DFT results

At the r2SCAN on r2SCAN+rVV10 geometries level, intact adsorbed CH3 on Ru(0001)-(2×2) with 0.25 ML of O in hcp sites (coverage 0.99 per nm²) shows a work function with the adsorbate of 4.88 eV. According to r2SCAN on r2SCAN+rVV10 geometries, the adsorbed product of the step SiCl4 → SiCl3* + Cl* on pristine molybdenum (110) substrate (coverage 0.89 per nm²) (remark: the product may have lower forms) has a work function with the adsorbate of 4.66 eV.